Calculated properties

Formula; Space group; Theory; Result
Ba2Pt8As; Amm2; r²SCAN; "states at the Fermi level per eV per atom of its element (Ba 5d) 0.14; states at the Fermi level per eV per atom of its element (Pt 5d) 0.47; states at the Fermi level per eV per atom of its element (As 4s) 0.043; states at the Fermi level per eV per atom of its element (As 4p) 0.26"
hafnium vanadium germanide (Hf2VGe2); No. 127; r²SCAN; "states at the Fermi level per eV per atom of its element (Hf 5d) 0.53; states at the Fermi level per eV per atom of its element (V 3d) 1.05; states at the Fermi level per eV per atom of its element (Ge 4s) 0.007; states at the Fermi level per eV per atom of its element (Ge 4p) 0.068"
La2PdAl2 intermetallic; No. 12; r²SCAN; "states at the Fermi level per eV per atom of its element (La 5d) 0.87; states at the Fermi level per eV per atom of its element (La 4f) 0.097; states at the Fermi level per eV per atom of its element (Pd 4d) 0.27; states at the Fermi level per eV per atom of its element (Al 3p) 0.58"
Ba2In3Ga4Al intermetallic; No. 115; r²SCAN; "states at the Fermi level per eV per atom of its element (Ba 5d) 0.19; states at the Fermi level per eV per atom of its element (In 5s) 0.034; states at the Fermi level per eV per atom of its element (In 5p) 0.19; states at the Fermi level per eV per atom of its element (Ga 4s) 0.039; states at the Fermi level per eV per atom of its element (Ga 4p) 0.24; states at the Fermi level per eV per atom of its element (Al 3p) 0.20"
Ta5Mo3 intermetallic; No. 12; r²SCAN; "states at the Fermi level per eV per atom of its element (Ta 5d) 0.68; states at the Fermi level per eV per atom of its element (Mo 4d) 0.55"
GeTa2Te4; No. 14; r2SCAN+rVV10; "states at the Fermi level per eV per atom of its element (Ge 4s) 0.007; states at the Fermi level per eV per atom of its element (Ge 4p) 0.008; states at the Fermi level per eV per atom of its element (Ta 5d) 0.063; states at the Fermi level per eV per atom of its element (Te 5s) 0.001; states at the Fermi level per eV per atom of its element (Te 5p) 0.013"
WNi6Au; P4/mmm; r²SCAN; "states at the Fermi level per eV per atom of its element (W 5d) 0.33; states at the Fermi level per eV per atom of its element (Ni 3d) 0.34; states at the Fermi level per eV per atom of its element (Au 5d) 0.21"
Ca9In3O2; C2/m; r²SCAN; "states at the Fermi level per eV per atom of its element (Ca 3d) 0.24; states at the Fermi level per eV per atom of its element (In 5s) 0.006; states at the Fermi level per eV per atom of its element (In 5p) 0.71; states at the Fermi level per eV per atom of its element (O 2p) 0.003"